- CrVMoO7 (#2): r2SCAN+U highest phonon frequency ω_max 1030 cm^-1, ωLO,max at Γ 1025 cm^-1, mean phonon frequency 415 cm^-1, first-moment Debye temperature 796 K, largest phonon band gap 151 cm^-1, zero-point energy correction 77.2 meV atom⁻¹